Computed values

| Formula | Symmetry | System | Theory | Remark | Mean electron effective mass [electron masses] | observed |
|---|---|---|---|---|---|---|
| CaMnNa2O8P2 | No. 164 | - | HLE16 | - | 2.33 | - |
| Ag2CsSe2Tl | No. 164 | - | HSE06 | - | 0.12 | - |
| C8H6Te2 | P21/c | at 1 GPa | HSE06+D3 | - | 1.70 | - |
| AlAu2Ti2Tl | No. 115 | - | r2SCAN | doubtful | 0.74 | - |
| Lu2O7Si2 | No. 12 | - | TM | - | 0.47 | - |
| C8H10Se4 | No. 4 | - | LDA | - | 3.81 | - |
| 2H-Te2W | No. 194 | P = 4 GPa | LDA | - | 0.33 | - |
| C16H22Br6F2As2Sn | No. 2 | - | vdW-DF2 | - | 1.83 | - |
| β-GaN | - | [110] axis strained uniaxially by -0.8% | GLLB-SC | - | 0.18 | unstrained GaN (zincblende, F-43m): electron mass 0.15 m_e (band edge) |
| SrGaTaO5 | C2/c | +0.75% uniaxial strain along [010] | PBEsol | - | 0.65 | - |
| NSbSe | No. 14 | (001)-plane biaxial strain: -1% | rev-vdW-DF2 | - | 0.69 | - |
| BrClIn2O6 | No. 160 | - | BLYP | - | 0.75 | - |